{"formula": "rhombohedral KO3Br(11-20)", "sg": "R3m", "case": "8.9 Å thick film", "xc": "r2SCAN meta-GGA", "γ_surf [J m-2]": 0.20}
{"formula": "tetragonal mercury zinc selenide HgZnSe2(110)", "sg": "I-42d", "case": "10.4 Å thick film", "xc": "r2SCAN meta-GGA", "γ_surf [J m-2]": 0.30}
{"formula": "trigonal In6N3PAs2(10-10)", "sg": "P31m", "case": "17.3 Å thick film", "xc": "SevenNet-l3i5 (machine-learned potential)", "γ_surf [J m-2]": 0.19}
{"formula": "tetragonal In-Ga-Bi compound InGaBi2(110)", "sg": "I-42d", "case": "9.2 Å thick film", "xc": "BEEF-vdW", "remark": "doubtful: it includes the strain energy of another functional's geometry", "γ_surf [J m-2]": 0.28}
{"formula": "tetragonal Rh-Pt-Al compound Rh3PtAl4(110)", "sg": "P4/mmm", "case": "4.1 Å thick film", "xc": "PET-MAD-S 1.6 (machine-learned potential)", "γ_surf [J m-2]": 1.88}
{"formula": "trigonal Pt-In compound Pt2In3(0001)", "sg": "P-3m1", "case": "11.1 Å thick film", "xc": "r2SCAN meta-GGA", "γ_surf [J m-2]": 1.00}
{"formula": "γ′-TaCo3(311)", "case": "5.4 Å thick film", "xc": "GGA-PBEsol", "γ_surf [J m-2]": 3.45}
{"formula": "tetragonal Zr-Ag compound Zr4Ag(110)", "sg": "I4/m", "case": "15.1 Å thick film", "xc": "r2SCAN meta-GGA", "γ_surf [J m-2]": 2.24}
{"formula": "trigonal yttrium scandium selenide YScSe2(10-10)", "sg": "P-3m1", "case": "9.9 Å thick film", "xc": "PET-OMat-S (machine-learned potential)", "γ_surf [J m-2]": 0.66}
{"formula": "tetragonal Ca-La compound Ca3La4(101)", "sg": "I4/mmm", "case": "11.1 Å thick film", "xc": "GGA-PBEsol", "γ_surf [J m-2]": 0.76}
{"formula": "BaNi2SnSb", "sg": "P4/nmm", "case": "(100) surface, 4.5 Å film", "xc": "BEEF-vdW", "remark": "doubtful: it includes the strain energy of another functional's geometry", "γ_surf [J m-2]": 0.65}
{"formula": "tetragonal copper zinc iodide Cu2ZnI4(101)", "sg": "I-42m", "case": "5.3 Å thick film", "xc": "r2SCAN meta-GGA", "γ_surf [J m-2]": 0.12}
{"formula": "hexagonal Hf4C2AsSe(11-20)", "sg": "P-6m2", "case": "8.5 Å thick film", "xc": "GGA-PBEsol", "γ_surf [J m-2]": 2.34}
{"formula": "tetragonal Nb-W-Mo compound NbWMo3(100)", "sg": "I4mm", "case": "6.3 Å thick film", "xc": "PET-MAD-S 1.6 (machine-learned potential)", "remark": "doubtful: the cells may differ in a second way, such as a distortion that only some of them made, so their differences needn't come from the stated change", "γ_surf [J m-2]": 3.41}
{"formula": "orthorhombic MgCu2SiS2Se2(110)", "sg": "Fmm2", "case": "5.5 Å thick film", "xc": "DFT-LDA", "remark": "doubtful: it includes the strain energy of another functional's geometry", "γ_surf [J m-2]": 0.81}
{"formula": "orthorhombic Sr-Ir-In-Ga compound SrIrIn2Ga2(001)", "sg": "Pmma", "case": "14.5 Å thick film", "xc": "GGA-PBEsol", "γ_surf [J m-2]": 0.87}